Calculated properties

hexagonal HfB2 (hafnium diboride) (P6/mmm, no. 191), one H atom captured by the B monovacancy, H coordinated by 1 B; r2SCAN; net Bader charge of hydrogen: -0.59 e; QTAIM atomic basin volume of H: 4.5 Å³